Simulation summary

| crystal | space group | functional | shear elastic modulus [GPa] | Young's modulus [GPa] |
|---|---|---|---|---|
| Fe2Mn3Si3 | P63/mcm | r2SCAN | 91 | 229 |
| ordered Hf1.5Zr2.5N | Ibam | r2SCAN | 50 | 132 |